First-principles data

Calculations on holes in La2Ti2O5Se2 in C2/m with HSE06 with spin–orbit coupling yield a S (300 K, doping 1e+18 cm⁻³) of 469 uV/K, a S (300 K, doping 1e+19 cm⁻³) of 271 uV/K, a S (300 K, doping 1e+20 cm⁻³) of 84 uV/K and a S (300 K, doping 1e+21 cm⁻³) of 27 uV/K. Calculations on positive charge carriers (holes) in Y₃ScO₆ in Cmc2₁ with HSE06 with spin–orbit coupling yield a S (300 K, doping 1e+18 cm⁻³) of 673 uV/K, a S (300 K, doping 1e+19 cm⁻³) of 475 uV/K, a S (300 K, doping 1e+20 cm⁻³) of 276 uV/K and a S (300 K, doping 1e+21 cm⁻³) of 81 uV/K.